crystal	symmetry	method	remark	net magnetization [μB/atom]
CdCl₄Li₂	Imma, #74	r2SCAN+rVV10	-	0.0
Ba₂CdCl₆	P2₁/c, #14	r2SCAN+rVV10	-	0.0
Ni₃Pd₂	R3̄m, #166	r2SCAN meta-GGA	the magnetic order is undecided	0.0
CaMg₂Pt	Cmcm, #63	r2SCAN+rVV10	-	0.0
NbO₄Si	Pnma, #62	r2SCAN meta-GGA	-	0.0
FeRhSb₄	P1̄, #2	r2SCAN meta-GGA	-	0.0
tungsten sulfoselenide	P3̄m1, #164	optB86b-vdW	-	0.0
ordered NdTe₀.₅Se₀.₅	R3m, #160	r2SCAN+rVV10	4f moments left out	0.0